r2SCAN+rVV10, against HSE06's band edges predicts that a Sb_Te center in Te3Se3 (R3) has a defect's donor level, below the conduction-band bottom of 1.04 eV, a defect's acceptor level, above the valence-band top of 0.24 eV and a defect's deepest level, from the nearer band edge of 0.24 eV.